First-principles data

- Sr6ZrO8 (Fm-3m): r2SCAN dominant Raman mode frequency 324 cm⁻¹, integrated intensity of the strongest Raman line as a percentage of the total 57, Raman scattering efficiency of the most intense mode 20 ×10⁻⁹ per cm per sr, total Raman scattering efficiency S 34 ×10⁻⁹ per cm per sr, mean optical dielectric constant 3.39
- Rb2AgVS4 (Fddd), at 300 K: r²SCAN+rVV10 intragrain lattice thermal conductivity along a for a grain size of 100 nm 0.52 W/(m·K), lattice thermal conductivity along the b axis within a single 100 nm grain 0.35 W/(m·K), κL along c in a single 100 nm grain 0.34 W/(m·K)